According to LAK with a full core hole on r2SCAN geometries, an O atom (neighbours Ga at 1.83 Å (which has 4 O), Ga at 1.96 Å (5 O), In at 2.10 Å (6 O)) in a-InGaZnO4 (low density, 4.75 g/cc) (defect-free, quenched sample 6, 1 eV broadening, energy scale calibrated to ZnO's measured peak) (remark: not checked against measurements; a learned potential made the glass) has an O K-edge absorption cross section at the 1st of 3 peaks of 0.96 Mb, a X-ray absorption cross-section σ at the 2nd of 3 O K-edge peaks of 0.74 Mb and a σ_peak (O K-edge XAS, peak 3 of 3) of 0.57 Mb.